## O vacancy near the interface of monoclinic HfO$_2$(001) on amorphous SiO$_2$, 0.8 Å inside the m-HfO$_2$ layer, measured from interface 2
TASK results
remark: one site in one model; the same calculation in HSE06 missed its lab check
E(0/-1) − E$_v$, m-HfO$_2$: 5.03 eV